{"formula": "In5AlN6", "sg": "P31m, #157", "case": "(10-10) face, t_film = 15.6 Å", "xc": "HSE06@PBE", "theoretical VBM–CBM gap [eV]": 1.35}